Calculated properties

Tb₂OS₂ (space group P2₁/c), at T = 300 K
functional: DFT (r2SCAN)
frequency below which heat is carried in 100 nm grains (50%): 56 cm-1
frequency below which heat is carried in 100 nm grains (90%): 160 cm-1